First-principles data

Compound & Symmetry & Functional & G [GPa] & E [GPa] & Lateral contraction ratio ν & Theoretical density [g/cm³] & Incompressibility K [GPa] & A^U \\
\hline
RuP3O9 & P21/c & r²SCAN & 33.6 & 82.2 & 0.22 & 2.86 & 47.4 & 0.63 \\
MnPdPt$_4$As & P4/mmm & r²SCAN & 71.2 & 191 & 0.34 & 15.3 & 200 & 0.40 \\
SrCa$_2$Ag$_6$ & P6/mmm & r²SCAN & 17.5 & 46.5 & 0.33 & 6.16 & 40.0 & 0.58 \\
BaTi$_2$Nb$_2$O$_6$ & P4/mmm & r2SCAN+U & 106 & 270 & 0.27 & 6.18 & 194 & 0.24 \\
TaNb$_2$O$_6$ & P4$_2$/mnm & r²SCAN & 106 & 277 & 0.31 & 7.19 & 243 & 2.2 \\
Sc8GaS4 & I4/m & r²SCAN & 46.6 & 118 & 0.26 & 3.55 & 82.9 & 0.42 \\
Ba3MgTiWO9 & P63mc & r²SCAN & 64.6 & 164 & 0.27 & 6.53 & 120 & 0.23 \\
La4RhInGe4 & C2/m & r²SCAN & 35.1 & 90.4 & 0.29 & 7.11 & 68.2 & 0.91 \\